Computed values

hybrid DFT (HSE06) run on LiGdS₂ [I4₁/amd, tetragonal] finished: calculated bandgap = 2.94 eV
DFT (r2SCAN) run on PtGe2 [Pnnm] finished: ε2^inter(3 eV) = 23, ε2^inter(5 eV) = 10
r²SCAN+rVV10 run on MnBr2F8 [P-1] finished: total magnetic moment per atom = 0.45 μB per atom
DFT (r2SCAN) run on ZrCo₅B₂ [Immm, orthorhombic] finished: site-projected magnetic moment of Zr = -0.12 μ_B, site-projected magnetic moment of B = -0.08 μ_B
DFT (r2SCAN) run on La₃Pd₂Zn₉ [Immm, orthorhombic] finished: 400–700 nm absorption cross section per volume of a sphere in water in the small-particle limit = 20 μm²/μm³, 700–1350 nm absorption cross section per volume of a sphere in water in the small-particle limit = 4.3 μm²/μm³
DFT (r2SCAN) run on ScVO₄ [P2/c, monoclinic] finished: ΔEf = -3.08 eV per atom
r²SCAN + SOC run on C₈H₉NO₂S [P1̄, triclinic] finished: spin splitting of the valence band = 0.00 meV, spin-splitting coefficient αVB = 0.00 eV Å, conduction-band spin splitting = 0.00 meV, spin-splitting parameter α of the conduction band = 0.00 eV Å
DFT (r2SCAN) run on Sc₃Ni₄ [R3̄, rhombohedral] finished: ΔEf = -0.41 eV per atom
r²SCAN+U+rVV10 run on Co(AsF₆)₂ [P1̄, triclinic] finished: ΔEf = -2.30 eV per atom
DFT (r2SCAN) run on Sr₃InSn₃ [C2/m, monoclinic] finished: In 5s PDOS per atom integrated over occupied states = 1.3, barycentre of the filled part of the In 5s band referenced to the Fermi energy = -6.00 eV, In 5p PDOS per atom integrated over occupied states = 2.3, barycentre of the filled part of the In 5p band referenced to the Fermi energy = -3.20 eV, Sn 5s PDOS per atom integrated over occupied states = 1.6, barycentre of the filled part of the Sn 5s band referenced to the Fermi energy = -7.35 eV
DFT (r2SCAN) run on CaNi₅ [P6/mmm, hexagonal] finished: bulk modulus = 139 GPa
r²SCAN+U run on NaCrF4 [P21/c] finished: hole mass along the b-axis = 7.8 mₑ
r²SCAN+U run on V3O3(PO4)2 [P21/c] finished: average Bader volume of V = 7.6 Å³, average Bader volume of P = 2.8 Å³, average Bader volume of O = 15.3 Å³
r²SCAN+U run on La₂CdCoO₆ [R3̄, rhombohedral] finished: in-plane (ab) electron effective mass = 2.0 mₑ, electron m* (∥ c) = 3.3 mₑ
DFT (r2SCAN) run on CaAuAl₆ [P4/mmm, tetragonal] finished: Drude plasma energy ħΩ_p = 4.22 eV, square root of the mean-square Fermi velocity = 9.46 ×10⁵ m/s, ρλ = 27.1 ×10⁻¹⁶ Ω m², smallest principal plasma frequency = 3.61 eV, largest principal plasma frequency = 4.49 eV, figure of merit ρλ along the optimal transport axis = 24.7 ×10⁻¹⁶ Ω m²
hybrid DFT (HSE06) run on AgBSe₂ [Pna2₁, orthorhombic] finished: calculated bandgap = 2.74 eV